Formula, Symmetry, Theory, Average DOS within approximately ±0.4 eV of the Fermi level [states/eV per atom]
Ta2Mo2CN, P2/m, r²SCAN, 0.471